At the HSE06 on r2SCAN geometries level, an O atom (neighbours Zn at 1.94 Å (which has 4 O), In at 2.05 Å (4 O), In at 2.14 Å (5 O); 2.69 Å from the defect) at an O vacancy holding one H (charge +1; as H on metal; the missing O was bonded to 3 In; nearest metals In at 2.0 Å, In at 2.2 Å, In at 2.3 Å, Ga at 3.2 Å and Zn at 3.6 Å) in low-density non-crystalline InGaZnO4 (mass density 4.75 g/cm³) (remark: such values missed their lab check; a learned potential made the glass) shows a quadrupole coupling C_Q of ¹⁷O of 5.98 MHz and a field-gradient asymmetry η of 0.41.